First-principles data

| crystal | space group | system | theory | remark | result |
|---|---|---|---|---|---|
| orthorhombic PVO₄ | Cmcm, orthorhombic | substitutional Sn on the P site, 1 in every 6 substituted | r²SCAN | not the ground state | net spin magnetic moment per cell 11 μ_B; maximum local spin moment 1.642 μ_B |
| ilmenite-type zinc metasilicate | R3̄, rhombohedral | substitutional Ni on the Zn site, 1 in every 8 substituted | SCAN+rVV10 | - | net spin magnetic moment per cell 2 μ_B; maximum local spin moment 1.696 μ_B |
| Ag₂Ga₂SeTe₃ | C2, monoclinic | substitutional Sb on the Te site (site 2 of 2), 1 in every 12 substituted | GGA-PBEsol | doubtful | net spin magnetic moment per cell 0.215 μ_B; maximum local spin moment 0.044 μ_B |
| YMnCo₄ | F4̄3m, cubic | neutral vacant Y site, calculated in a cell of 24 atoms | r²SCAN | doubtful | net spin magnetic moment per cell 41.73 μ_B |
| sodalite-type tetracalcium trialuminate | - | substitutional Y on the Ca site, 1 in every 8 substituted | r²SCAN | doubtful | net spin magnetic moment per cell 0.382 μ_B; maximum local spin moment 0.004 μ_B |
| Rb₂FeSe₂O₆ | R3̄m, rhombohedral | neutral O self-interstitial, calculated in a cell of 44 atoms | vdW-DF-cx | - | net spin magnetic moment per cell 18 μ_B; maximum local spin moment 3.861 μ_B |
| Ba₂ZrTiN₄ | P4mm, tetragonal | neutral antisite Zr on the Ba sublattice (14-fold site), calculated in a cell of 32 atoms | r²SCAN | doubtful: the moment doesn't fit the electron count, so bands are partly filled on this k-mesh | net spin magnetic moment per cell 0.533 μ_B; maximum local spin moment 0.072 μ_B |
| Pb₃SSeTe | P3m1, trigonal | substitutional Bi on the Se site (site 2 of 2), 1 in every 6 substituted | GGA-PBEsol | doubtful | net spin magnetic moment per cell 0.194 μ_B; maximum local spin moment 0.046 μ_B |
| 2H-silver aluminate | - | substitutional Co on the Ag site, 1 in every 8 substituted | WC | - | net spin magnetic moment per cell 2 μ_B; maximum local spin moment 1.902 μ_B |
| Ga₂AlPAs₂ | P3m1, trigonal | neutral vacant As site (site 3 of 4), calculated in a cell of 48 atoms | r²SCAN | doubtful: the moment doesn't fit the electron count, so bands are partly filled on this k-mesh | net spin magnetic moment per cell 0.778 μ_B; maximum local spin moment 0.082 μ_B |
| M-yttrium niobate | - | substitutional Cd on the Y site, 1 in every 4 substituted | r²SCAN | - | net spin magnetic moment per cell 0.982 μ_B; maximum local spin moment 0.083 μ_B |
| ZnMnAsO | P4/nmm | neutral As vacancy, 32-atom cell | GGA-PBEsol | doubtful | net spin magnetic moment per cell 0.676 μ_B |
| 1T-platinum disulfide | - | substitutional vanadium on the Pt site, x_V = 11.1% | r2SCAN+D3(BJ)+SOC | doubtful: the moment doesn't fit the electron count, so bands are partly filled on this k-mesh | net spin magnetic moment per cell 1.486 μ_B; maximum local spin moment 1.574 μ_B; maximum absolute m_orb over all atomic sites 0.064 μ_B |
| ilmenite-type zinc metagermanate | - | substitutional Co on the Zn site, x_Co = 25% | WC | - | net spin magnetic moment per cell 3 μ_B; maximum local spin moment 2.513 μ_B |
| Mg₂SeI₂ | - | substitutional Cl on the Se site in a sheet, 1 in every 9 substituted | r²SCAN | doubtful | net spin magnetic moment per cell 0.500 μ_B; maximum local spin moment 0.016 μ_B |
| RhAsS | Pca2₁, orthorhombic | substitutional Ni on the Rh site, 1 in every 8 substituted | GGA-PBEsol | doubtful: the moment doesn't fit the electron count, so bands are partly filled on this k-mesh | net spin magnetic moment per cell 0.627 μ_B; maximum local spin moment 0.231 μ_B |
| Ag₂CdGeS₄ | Pmn2₁, orthorhombic | substitutional W on the Ag site, 1 in every 8 substituted | r²SCAN | - | net spin magnetic moment per cell 1 μ_B; maximum local spin moment 0.552 μ_B |
| Ag₂InBSe₄ | I4̄, tetragonal | substitutional Bi on the Se site, 1 in every 16 substituted | r2SCAN+D3(BJ)-ATM | - | net spin magnetic moment per cell 1 μ_B |
| double perovskite NaLa₂RuO₆ | - | substitutional Ba on the La site, 1 in every 8 substituted | r²SCAN | not the ground state | net spin magnetic moment per cell 11 μ_B; maximum local spin moment 1.681 μ_B |
| lanthanum niobate | I4₁/a, tetragonal | substitutional Hf on the Nb site, x_Hf = 25% | r²SCAN | - | net spin magnetic moment per cell 1 μ_B; maximum local spin moment 0.137 μ_B |
| Sc₂TaNbO₈ | P2, monoclinic | neutral Nb self-interstitial, calculated in a cell of 24 atoms | LDA | - | net spin magnetic moment per cell 1 μ_B; maximum local spin moment 0.503 μ_B |
| La₂FeAlO₆ | I4/m, tetragonal | substitutional Zn on the Fe site, 1 in every 4 substituted | TASK | not the ground state | net spin magnetic moment per cell 14 μ_B; maximum local spin moment 4.193 μ_B |
| magnesium pyrosulfate | P1̄, triclinic | substitutional Au on the Mg site (site 1 of 2), 1 in every 4 substituted | r2SCAN+D3(BJ) | - | net spin magnetic moment per cell 1 μ_B; maximum local spin moment 0.610 μ_B |
| ScZnCrO₄ | Imma, orthorhombic | neutral antisite Zn on the Sc sublattice, calculated in a cell of 28 atoms | r2SCAN+rVV10 | doubtful: the moment doesn't fit the electron count, so bands are partly filled on this k-mesh | net spin magnetic moment per cell 0.541 μ_B; maximum local spin moment 2.457 μ_B |